First-principles data

compound  space group  system  method  remark  result  experiment
AgAl3As2Te2  P-4m2  -  r2SCAN meta-GGA  -  wavenumber of the lowest-lying optical phonon at the Brillouin zone centre (negative if imaginary) 33.29 cm^-1; directionally averaged lattice thermal conductivity κL at 300 K 3.195 W/mK; lattice thermal conductivity parallel to c (300 K) 1.220 W/mK; orientation-averaged phonon thermal conductivity at 300 K for isotopically pure material 3.219 W/mK  -
SrRuSn3  I4mm  -  PET-OMat-S (machine-learned potential)  -  average volume per atom 27 Å^3/atom  -
BaSrNBr  R3m  -  HSE06 hybrid DFT  -  theoretical energy band gap 2.8 eV  -
CsKCd2OSe2  Cm  -  HSE06 hybrid DFT  -  enthalpy of formation -1.1 eV per atom  -
Sr2AuN  R-3m  -  HLE16  doubtful  directionally averaged hole effective mass (harmonic mean) 2.820 m_0  -
PdPbF6  R-3  -2% biaxial strain in the (0001) plane  PET-MAD-S 1.6+D3(BJ) (machine-learned potential)  -  total energy per atom referenced to zero strain 1.787 meV atom⁻¹; ⟨σ∥⟩ (tension positive) -0.987 GPa  -
Na2TlPSe4  I-42m  -  BEEF-vdW  -  enthalpy of formation -0.6 eV per atom  -
ScSb2S4Br  C2/m  -  DFT (PBEsol)  doubtful: it relaxed to a cell whose proportions differ from the given one's by over 8%  effective mass of electrons 0.54 m_0  -
Ba2LaRuO6  R-3  -1% uniaxial strain along [0001]  r2SCAN meta-GGA  not the ground state; without LO-TO splitting  highest-frequency Γ mode without LO–TO splitting 740 cm^-1  -
chalcopyrite magnesium germanium phosphide  -  +2.4% uniaxial strain along [001]  TASK  -  theoretical energy band gap 2.3 eV  unstrained MgGeP2 (sphalerite, F-43m): band gap = 2.0 eV
GaAl2As3  I-4m2  -1% uniaxial strain along [001]  r2SCAN meta-GGA  -  average volume per atom 23 Å^3/atom  -
Mg2LuAs2  P-3m1  on the lattice of Mg2LaAs2  DFT (PBEsol)  -  theoretical energy band gap 0.0 eV  -
TaAu  P4/nmm  -1.2% uniaxial strain along [100]  EAM (force field)  -  average volume per atom 18 Å^3/atom  -
BeZn2S3  R3m  -  DFT (PBEsol)  -  effective mass of electrons 0.22 m_0  -
BaSrCuAg  F-43m  on the lattice of BaSrPdAg  MS-PBEl  -  DOS within ~0.2 eV of EF 0.764 states/eV per atom; mean carrier speed at the Fermi energy 4.907 10⁵ m/s  -
MgAuPtAl  F-43m  -  DFT (PBEsol)  without LO-TO splitting  highest-frequency Γ mode without LO–TO splitting 295 cm^-1  -
HgZn2SeTe2  Imm2  -  r2SCAN meta-GGA  -  directionally averaged hole effective mass (harmonic mean) 0.165 m_0  -
Sr2Cu3Sn  R-3m  -  PET-OMat-S (machine-learned potential)  -  enthalpy of formation -0.1 eV per atom  -
AuNi2Zn  I-4m2  -  DFT (PBEsol)  -  directionally averaged resistivity–mean free path product 9.256 10⁻¹⁶ Ω m²; ρλ perpendicular to the c-axis 10.14 10⁻¹⁶ Ω m²; ρλ figure of merit for c-axis transport 7.879 10⁻¹⁶ Ω m²; Poisson's ratio νH in the Hill approximation 0.362; polycrystalline longitudinal sound velocity 4.583 km/s; polycrystalline transverse sound velocity 2.133 km/s  -
TaMn4Ru  F-43m  -1% biaxial strain in the (111) plane  rVV10  -  average volume per atom 12 Å^3/atom  -
full-Heusler TiRu2Al  -  -  DFT (PBEsol)  -  enthalpy of formation -0.7 eV per atom  -
CsNaMoCl6  P312  -1.2% biaxial strain in the (0001) plane  HSE06 hybrid DFT  -  theoretical energy band gap 1.5 eV  -
RuCuGa  P4/nmm  -  MS-B86bl  -  enthalpy of formation -0.1 eV per atom  -
GaNbO4 (gallium niobate)  C2/m  +1.5% biaxial strain in the (001) plane  HSE06+BSE  -  exciton binding energy (lowest direct state) 1.033 eV; excitation energy of the lowest-lying bright excitonic state 4.547 eV; BSE refractive index at 589 nm 2.167  -